When a Si dangling bond (backed by two O and one Si) with added O near the interface of SiO2 on Si0.75Ge0.25(110) strained to Si (in the amorphous SiO₂, 1.4 Å away from interface 1) is calculated with HISS (remark: one site in one model; shallow levels aren't counted; a lower structure may be missing; the passivant also bonds to other atoms), the thermodynamically stable charge state for all Fermi levels in the Si₀.₇₅Ge₀.₂₅ gap is -1 e.